Calculated properties

RPA@r2SCAN predicts that La$_{2}$ZrN$_{2}$Se$_{2}$ (#139) has a heat of formation of -1.91 eV atom⁻¹. LDA gives Ag$_{3}$CrH$_{6}$ (#12) a net magnetization of 0.30 Bohr magnetons per atom.